Simulation summary

low-cristobalite SiO2(101) (single-silanol coverage: 4.9 nm⁻²), band of the antisymmetric C-H stretch of CH3 bonded to N (the higher in wavenumber of 2 such; 5 modes per cell) at the reacting site before the step O-Mo(NMe2)3* → O-MoH(NMe2)2* + MeN=CH2 (earlier: Mo(NMe2)4 binds at O-H and loses NMe2 as HNMe2), in-plane cell area of 1.6 nm² by DFT-PBEsol (remark: not checked against measurements) → infrared intensity I⊥ (per cell, field perpendicular to the surface plane) 1.6 km/mol